DFT results

1. CaCuSb (calcium copper antimonide) (space group P63/mmc), bismuth dopant on a calcium site, 1 in 8: LDA density of states within about 0.4 eV of the Fermi level 0.250 states/eV per atom
2. Ta3MoAs4P4 (space group Cm), neutral arsenic-site vacancy (site 2 of 4), 36-atom cell: r²SCAN density of states within about 0.4 eV of the Fermi level 0.218 states/eV per atom
3. Al4N2PAs (space group R3m): vdW-DF density of states within about 0.4 eV of the Fermi level 0.082 states/eV per atom
4. RhAgP2O8 (space group P-1), neutral phosphorus self-interstitial, 36-atom cell: HSE06 density of states within about 0.4 eV of the Fermi level 0.086 states/eV per atom, spin polarisation near the Fermi level -76.95 %, net spin moment of the cell 1 μB, largest spin moment on one atom 0.545 μB
5. intermetallic Y3Au2Al (space group P4/mmm): r²SCAN density of states within about 0.4 eV of the Fermi level 0.528 states/eV per atom
6. CaNiGa6 (space group P4/mmm), Cd substituting for Ga (5-fold site), 1 in 24: PBEsol (remark: doubtful: the average over energy may be far from the value at the Fermi level itself, and can even change the other way) density of states within about 0.4 eV of the Fermi level 0.285 states/eV per atom
7. intermetallic Mn2Al5 (space group R-3m), neutral aluminum-site vacancy (14-fold site), 28-atom cell: r²SCAN density of states within about 0.4 eV of the Fermi level 0.629 states/eV per atom
8. TaWS4 (tantalum tungsten sulfide) (space group Pmmn), niobium dopant on a tantalum site, 1 in 4: rVV10 density of states within about 0.4 eV of the Fermi level 0.480 states/eV per atom
9. intermetallic Ti2Al5 (space group I4/mmm): r²SCAN density of states within about 0.4 eV of the Fermi level 0.654 states/eV per atom
10. Sc6ZrSe8 (scandium zirconium selenide) (space group I4/mmm), sulfur dopant on a selenium site (6-fold site), 1 in 16: LDA density of states within about 0.4 eV of the Fermi level 0.489 states/eV per atom
11. UNi4Zn (space group F-43m), Li substituting for Zn, 1 in 4: PBEsol density of states within about 0.4 eV of the Fermi level 1.336 states/eV per atom
12. V4Cr3Ir (space group P4/mmm): r2SCAN+SOC density of states within about 0.4 eV of the Fermi level 0.566 states/eV per atom